Computed values

With PBEsol+DMFT, we obtain for a (10-10)-oriented surface of hexagonal NiZrGe [P63mc, no. 186] (3.5 Å film) a max. long-lived d moment (PM state) of 0.186 Bohr magnetons, a largest equal-time local magnetic moment of any d shell of 1.016 Bohr magnetons and a quasi-particle mass in units of the bare band mass of 1.261. With PBEsol+DMFT, we obtain for a substitutional Mn impurity at the Sn site in tetragonal SnZnSb2 [I-42d, no. 122] (10% Mn) a max. long-lived d moment (PM state) of 4.613 Bohr magnetons and a largest equal-time local magnetic moment of any d shell of 4.663 Bohr magnetons. Calculations on hexagonal V4N2PAs [P-6m2, no. 187] with PBEsol+DMFT yield a max. long-lived d moment (PM state) of 0.308 Bohr magnetons and a largest equal-time local magnetic moment of any d shell of 1.837 Bohr magnetons. With PBEsol+DMFT, we obtain for neutral antisite Ir on the Ga sublattice (site 1 of 2) in tetragonal Ga2ZnIr4Fe [P4/mmm, no. 123] (32-atom cell) a max. long-lived d moment (PM state) of 2.925 Bohr magnetons and a largest equal-time local magnetic moment of any d shell of 3.075 Bohr magnetons. Calculations on a (100)-oriented surface of tetragonal Ni8V [I4/mmm, no. 139] (11.1 Å film) with PBEsol+DMFT yield a max. long-lived d moment (PM state) of 0.673 Bohr magnetons, a largest equal-time local magnetic moment of any d shell of 1.936 Bohr magnetons and a quasi-particle mass in units of the bare band mass of 1.994. Calculations on a (001)-oriented surface of orthorhombic CrCa3N3 [Cmcm, no. 63] (5.0 Å film) with PBEsol+DMFT yield a max. long-lived d moment (PM state) of 0.836 Bohr magnetons and a largest equal-time local magnetic moment of any d shell of 1.899 Bohr magnetons. With PBEsol+DMFT, we obtain for cubic perovskite MnTlCl3 [Pm-3m, no. 221] a max. long-lived d moment (PM state) of 4.855 Bohr magnetons and a largest equal-time local magnetic moment of any d shell of 4.869 Bohr magnetons. Calculations on a substitutional Mg impurity at the Sn site in hexagonal SnFe3 (1 in 6) with PBEsol+DMFT yield a max. long-lived d moment (PM state) of 1.997 Bohr magnetons and a largest equal-time local magnetic moment of any d shell of 2.432 Bohr magnetons. Calculations on tetragonal MnCoCaGe2 [I-4m2, no. 119] with PBEsol+DMFT yield a max. long-lived d moment (PM state) of 2.698 Bohr magnetons and a largest equal-time local magnetic moment of any d shell of 3.083 Bohr magnetons. Calculations on Ti4MoCu3 [P4/mmm] with PBEsol+DMFT yield a max. long-lived d moment (PM state) of 0.600 Bohr magnetons and a largest equal-time local magnetic moment of any d shell of 1.746 Bohr magnetons. Calculations on monoclinic Ni3Ag2CuO6 [C2/m, no. 12] with PBEsol+DMFT yield a max. long-lived d moment (PM state) of 1.315 Bohr magnetons, a largest equal-time local magnetic moment of any d shell of 1.627 Bohr magnetons and a quasi-particle mass in units of the bare band mass of 3.563. Calculations on a substitutional Zn impurity at the Fe site (next to 4 Fe and 4 Si) in D03 Fe3Si (1 in 24) with PBEsol+DMFT yield a max. long-lived d moment (PM state) of 2.306 Bohr magnetons and a largest equal-time local magnetic moment of any d shell of 2.579 Bohr magnetons. Calculations on a (100)-oriented surface of orthorhombic NiSrAs2 [Cmcm, no. 63] (8.7 Å film) with PBEsol+DMFT yield a max. long-lived d moment (PM state) of 0.072 Bohr magnetons, a largest equal-time local magnetic moment of any d shell of 0.991 Bohr magnetons and a quasi-particle mass in units of the bare band mass of 1.153. With PBEsol+DMFT, we obtain for VHf2Se2S4 [C2/m] a max. long-lived d moment (PM state) of 1.132 Bohr magnetons, a largest equal-time local magnetic moment of any d shell of 1.960 Bohr magnetons and a quasi-particle mass in units of the bare band mass of 2.022. With PBEsol+DMFT, we obtain for a substitutional Si impurity at the P site in monoclinic CuP2O4H4 [P21/c, no. 14] (25% Si) a max. long-lived d moment (PM state) of 0.847 Bohr magnetons and a largest equal-time local magnetic moment of any d shell of 0.942 Bohr magnetons. Calculations on a neutral Co vacancy in orthorhombic CrCoP2 [Pmc21, no. 26] (32-atom cell) with PBEsol+DMFT yield a max. long-lived d moment (PM state) of 0.676 Bohr magnetons and a largest equal-time local magnetic moment of any d shell of 2.023 Bohr magnetons. Calculations on orthorhombic SnNbS3Se [Ima2, no. 46] with PBEsol+DMFT yield a max. long-lived d moment (PM state) of 0.201 Bohr magnetons, a largest equal-time local magnetic moment of any d shell of 1.670 Bohr magnetons and a quasi-particle mass in units of the bare band mass of 1.119. Calculations on a substitutional Hf impurity at the Al site in cubic AlFe3 [Fm-3m, no. 225] (1 in 8) with PBEsol+DMFT yield a max. long-lived d moment (PM state) of 2.336 Bohr magnetons and a largest equal-time local magnetic moment of any d shell of 2.624 Bohr magnetons. With PBEsol+DMFT, we obtain for a film, in (100) orientation, of AlMn2Si (about 8 Å thick (on the ordered crystal's own axes), with In for the outermost Al) a max. long-lived d moment (PM state) of 2.719 Bohr magnetons and a largest equal-time local magnetic moment of any d shell of 3.049 Bohr magnetons. Calculations on a neutral Ag vacancy in orthorhombic AgRuO3 [Pmmm, no. 47] (30-atom cell) with PBEsol+DMFT yield a max. long-lived d moment (PM state) of 0.541 Bohr magnetons and a largest equal-time local magnetic moment of any d shell of 1.673 Bohr magnetons. With PBEsol+DMFT, we obtain for a substitutional Zr impurity at the Ti site in tetragonal AlCo2Ti [P4/mmm, no. 123] (1 in 8) a max. long-lived d moment (PM state) of 0.291 Bohr magnetons and a largest equal-time local magnetic moment of any d shell of 1.595 Bohr magnetons. Calculations on Fe substituting for Cr in CrAu6In [P4/mmm] (1 in 4) with PBEsol+DMFT (remark: not the ground state) yield a max. long-lived d moment (PM state) of 4.517 Bohr magnetons and a largest equal-time local magnetic moment of any d shell of 4.574 Bohr magnetons. With PBEsol+DMFT, we obtain for orthorhombic ordered VSe0.5S0.5 [Pmc21, no. 26] a max. long-lived d moment (PM state) of 0.316 Bohr magnetons, a largest equal-time local magnetic moment of any d shell of 1.878 Bohr magnetons and a quasi-particle mass in units of the bare band mass of 1.396. With PBEsol+DMFT, we obtain for Se substituting for S (next to 4 Ni) in CoNi5S8 [F-43m] (12.5% Se) a max. long-lived d moment (PM state) of 0.273 Bohr magnetons and a largest equal-time local magnetic moment of any d shell of 1.557 Bohr magnetons.